Simulation summary

formula	symmetry	case	functional	E_vac − E_F [eV]
(110)-oriented ZrTi3VN5 surface	I4mm, No. 107	t_film = 4.3 Å	DFT (PBE)	2.71